First-principles data

RPBE run on an O vacancy near the interface of amorphous SiO2 on monolayer MoS2, 2.5 Å into the amorphous SiO2 from interface 1, total charge 0, reaction: Si-Si + H2O → Si-OH + H-Si (remark: one path at one site in one model; the reactants have a lower arrangement; not checked against measurements) finished: initial-state energy relative to the isolated neutral site and gas-phase H2O = 0.01 eV
HISS run on regular Si-O bond near the interface of nitrided SiO2 on 4H-SiC(11-20), 0.7 Å into the amorphous SiO2 from interface 1, total charge 0, reaction: Si-O + H2O → Si-OH + H-O (remark: one path at one site in one model; may include a change elsewhere in the stack; not checked against measurements) finished: initial-state energy relative to the isolated neutral site and gas-phase H2O = 0.82 eV, ETS relative to neutral site + H2O(g) = 2.30 eV, energy of the final state with respect to the neutral site plus free H2O = 1.96 eV
HSE06 hybrid DFT run on O vacancy near the interface of orthorhombic Hf0.5Zr0.5O2(100) on amorphous SiO2, 5.0 Å into the amorphous SiO2 from interface 1, total charge 0, reaction: Si-Si + H2O → Si-OH + H-Si (remark: one path at one site in one model; may include a change elsewhere in the stack; the start differs between HSE06 and r2SCAN; not checked against measurements) finished: initial-state energy relative to the isolated neutral site and gas-phase H2O = -0.23 eV
HISS run on pristine Si–O bond near the a-SiO2/a-InGaZnO4 interface (structural model 2), 2.1 Å into the amorphous SiO2 from interface 1, total charge 0, reaction: Si-O + H2O → Si-OH + H-O (remark: one path at one site in one model; may include a change elsewhere in the stack; not checked against measurements) finished: initial-state energy relative to the isolated neutral site and gas-phase H2O = 0.02 eV, ETS relative to neutral site + H2O(g) = 1.71 eV, energy of the final state with respect to the neutral site plus free H2O = 0.62 eV
RPBE run on regular In-O bond near the interface between a-Al2O3 and the bixbyite-structure In2O3(001) beneath it, 0.6 Å into the bixbyite In2O3 from interface 2, total charge 0, reaction: In-O + H2O → In-OH + H-O (remark: one path at one site in one model; the reactants have a lower arrangement; not checked against measurements) finished: initial-state energy relative to the isolated neutral site and gas-phase H2O = 1.62 eV
r2SCAN meta-GGA run on an O vacancy near the interface of Si4O5N2 on Si(001), 4.7 Å into the amorphous Si4O5N2 from interface 1, total charge 0, reaction: among the atoms of Si-Si + H2O, a step that breaks O-H and forms Si-H (remark: one path at one site in one model; may include a change elsewhere in the stack; not checked against measurements) finished: initial-state energy relative to the isolated neutral site and gas-phase H2O = -0.05 eV, energy of the final state with respect to the neutral site plus free H2O = -3.40 eV
RPBE run on a regular Si-O bond near the interface of SiO2 on the polar faces of GaN, 1.3 Å into the amorphous SiO2 from interface 1, the Ga face, (0001), of GaN against SiO2, total charge 0, reaction: Si-O + H2O → Si-OH + H-O (remark: one path at one site in one model; an end point may not be fully relaxed; not checked against measurements) finished: initial-state energy relative to the isolated neutral site and gas-phase H2O = -0.72 eV
r2SCAN+rVV10 run on regular Hf–O bond near the interface between amorphous InGa3Zn2O8 and amorphous HfO2 on top of it, 3.0 Å into the amorphous HfO2 from interface 1, total charge 0, reaction: Hf-O + H2O → Hf-OH + H-O (remark: one path at one site in one model; may include a change elsewhere in the stack; the reactants have a lower arrangement; not checked against measurements) finished: initial-state energy relative to the isolated neutral site and gas-phase H2O = -0.19 eV
r2SCAN meta-GGA run on regular Al–O bond near the interface between amorphous InGaZn4O7 and amorphous Al2O3 on top of it, 2.9 Å into the amorphous Al2O3 from interface 1, total charge 0, reaction: Al-O + H2O → Al-OH + H-O (remark: one path at one site in one model; the bonds that change differ from those named; not checked against measurements) finished: initial-state energy relative to the isolated neutral site and gas-phase H2O = 0.27 eV, energy of the final state with respect to the neutral site plus free H2O = 0.70 eV
RPBE run on regular In–O bond near the interface between amorphous InGaZnO4 and amorphous Al2O3 on top of it, 2.0 Å into the amorphous InGaZnO4 from interface 1, total charge 0, reaction: In-O + H2O → In-OH + H-O (remark: one path at one site in one model; the bonds that change differ from those named; not checked against measurements) finished: initial-state energy relative to the isolated neutral site and gas-phase H2O = 0.71 eV, ETS relative to neutral site + H2O(g) = 1.03 eV, energy of the final state with respect to the neutral site plus free H2O = 0.61 eV
HSE06 hybrid DFT run on an O vacancy near the interface of SiO2 on Si(001), 0.0 Å into the Si from interface 1, total charge 0, reaction: Si-Si + H2O → Si-OH + H-Si (remark: one path at one site in one model; the bonds that change differ from those named; may include a change elsewhere in the stack; not checked against measurements) finished: initial-state energy relative to the isolated neutral site and gas-phase H2O = 0.13 eV, ETS relative to neutral site + H2O(g) = 2.24 eV, energy of the final state with respect to the neutral site plus free H2O = 0.00 eV
HISS run on regular Si-O bond near the interface of monoclinic HfO2(001) on amorphous SiO2, 0.6 Å into the amorphous SiO2 from interface 1, total charge 0, reaction: Si-O + H2O → Si-OH + H-O (remark: one path at one site in one model; the bonds that change differ from those named; not checked against measurements) finished: initial-state energy relative to the isolated neutral site and gas-phase H2O = -0.24 eV, ETS relative to neutral site + H2O(g) = 1.47 eV, energy of the final state with respect to the neutral site plus free H2O = -0.13 eV
RPBE run on regular Zr–O bond near the interface between amorphous SiO2 and amorphous ZrO2 on top of it, 2.1 Å into the amorphous ZrO2 from interface 1, total charge 0, reaction: Zr-O + H2O → Zr-OH + H-O (remark: one path at one site in one model; the bonds that change differ from those named; an end point may not be fully relaxed; may include a change elsewhere in the stack; not checked against measurements) finished: initial-state energy relative to the isolated neutral site and gas-phase H2O = 0.26 eV
HSE06 hybrid DFT run on oxygen vacancy (V_O) in the vicinity of the GeO2/Ge(001) interface, 0.6 Å into the amorphous GeO2 from interface 1, total charge 0, reaction: Ge-Ge + H2O → Ge-OH + H-Ge (remark: one path at one site in one model; an end point may not be fully relaxed; may include a change elsewhere in the stack; not checked against measurements) finished: initial-state energy relative to the isolated neutral site and gas-phase H2O = 0.25 eV, ETS relative to neutral site + H2O(g) = 0.68 eV, energy of the final state with respect to the neutral site plus free H2O = -0.30 eV
HISS run on regular arsenic-arsenic bond near the interface of Al2O3 with the arsenic-terminated (001) face of GaAs, 1.0 Å into the GaAs from interface 1, the upper As-terminated (001) face of GaAs against Al2O3, total charge 0, reaction: As-As + H2O → As-OH + H-As (remark: one path at one site in one model; an end point may not be fully relaxed; not checked against measurements) finished: initial-state energy relative to the isolated neutral site and gas-phase H2O = -0.42 eV, ETS relative to neutral site + H2O(g) = 1.62 eV, energy of the final state with respect to the neutral site plus free H2O = 0.93 eV
r2SCAN+rVV10 run on regular Al–O bond near the interface between amorphous In3GaZn2O8 and amorphous Al2O3 on top of it, 2.8 Å into the amorphous Al2O3 from interface 2, total charge 0, reaction: Al-O + H2O → Al-OH + H-O (remark: one path at one site in one model; the bonds that change differ from those named; may include a change elsewhere in the stack; not checked against measurements) finished: initial-state energy relative to the isolated neutral site and gas-phase H2O = -0.40 eV, ETS relative to neutral site + H2O(g) = 0.12 eV, energy of the final state with respect to the neutral site plus free H2O = -0.06 eV